| Compound | Space group | Theory | Result | observed |
|---|---|---|---|---|
| Ti₈C₇ | P4₃32 | DFT (r2SCAN) | mass density 4.76 g/cm3; signed distance to the hull of all other phases (positive above) -9 meV atom⁻¹; E_coh per atom 7.04 eV/atom; electronic density of states at the Fermi level N(EF) 0.30 per eV per atom | - |
| MgTiN₂ | Fd3̄m | DFT (r2SCAN) | mass density 4.26 g/cm3; signed distance to the hull of all other phases (positive above) -118 meV atom⁻¹; E_coh per atom 5.56 eV/atom | - |
| Ca₅Pt₂ | C2/c | DFT (r2SCAN) | mass density 4.82 g/cm3; signed distance to the hull of all other phases (positive above) -5 meV atom⁻¹; E_coh per atom 3.85 eV/atom; electronic density of states at the Fermi level N(EF) 0.53 per eV per atom | - |
| Cr₃VO₆ | R3̄ | r²SCAN+U | mass density 5.12 g/cm3; signed distance to the hull of all other phases (positive above) 1 meV atom⁻¹ | - |
| InAs₅O₉ | P3̄ | r²SCAN+rVV10 | mass density 4.08 g/cm3; signed distance to the hull of all other phases (positive above) 113 meV atom⁻¹; E_coh per atom 4.19 eV/atom | - |
| K₂Au₃Si₄O₈ | Pmmm | DFT (r2SCAN) | mass density 4.60 g/cm3; signed distance to the hull of all other phases (positive above) 146 meV atom⁻¹; E_coh per atom 5.27 eV/atom; electronic density of states at the Fermi level N(EF) 0.15 per eV per atom | - |
| niobium pentoxide (Nb₂O₅) | P2₁/c | DFT (r2SCAN) | mass density 5.07 g/cm3; signed distance to the hull of all other phases (positive above) 36 meV atom⁻¹; E_coh per atom 6.72 eV/atom | Nb2O5 (phase not stated): density = 4.47 g/cm³, cohesive energy = 6.79 eV per atom |
| LiY₆Mg₂₂ | R3m | DFT (r2SCAN) | mass density 2.49 g/cm3; signed distance to the hull of all other phases (positive above) 22 meV atom⁻¹; E_coh per atom 2.27 eV/atom; electronic density of states at the Fermi level N(EF) 0.64 per eV per atom | - |
| Li9Pt2Ir8Te20 | P-3m1 | r²SCAN+rVV10 | mass density 8.85 g/cm3; signed distance to the hull of all other phases (positive above) 64 meV atom⁻¹; E_coh per atom 4.10 eV/atom; electronic density of states at the Fermi level N(EF) 0.18 per eV per atom | - |
| GeMo₂O₆ | P4₂/mnm | DFT (r2SCAN) | mass density 6.35 g/cm3; signed distance to the hull of all other phases (positive above) 32 meV atom⁻¹; E_coh per atom 5.56 eV/atom; electronic density of states at the Fermi level N(EF) 0.11 per eV per atom | - |
| Hf₅Cd₂B₈ | P3̄m1 | DFT (r2SCAN) | mass density 10.95 g/cm3; signed distance to the hull of all other phases (positive above) 5 meV atom⁻¹; E_coh per atom 6.43 eV/atom; electronic density of states at the Fermi level N(EF) 0.16 per eV per atom | - |
| ThMgSbN | R3̄m | DFT (r2SCAN) | mass density 7.08 g/cm3; signed distance to the hull of all other phases (positive above) 104 meV atom⁻¹; E_coh per atom 4.97 eV/atom | - |
| lanthanum oxybromide (LaOBr) | I4/mmm | DFT (r2SCAN) | mass density 4.69 g/cm3; signed distance to the hull of all other phases (positive above) 23 meV atom⁻¹; E_coh per atom 5.97 eV/atom | LaOBr (PbFCl type, P4/nmm): density = 6.11 g/cm³ (X-ray density from lattice constants, X-ray diffraction) |
| AsTe₃ | P3̄ | r²SCAN+rVV10 | mass density 5.70 g/cm3; signed distance to the hull of all other phases (positive above) 122 meV atom⁻¹; E_coh per atom 2.53 eV/atom | - |
| SrCa₃Y₂Hf₈Zn₃Te₆ | I4/mmm | DFT (PBEsol) | mass density 7.96 g/cm3; signed distance to the hull of all other phases (positive above) 34 meV atom⁻¹; electronic density of states at the Fermi level N(EF) 0.56 per eV per atom | - |
| Ti₂ON | P6̄2m | DFT (r2SCAN) | mass density 5.03 g/cm3; signed distance to the hull of all other phases (positive above) 136 meV atom⁻¹; E_coh per atom 6.49 eV/atom; electronic density of states at the Fermi level N(EF) 0.54 per eV per atom | - |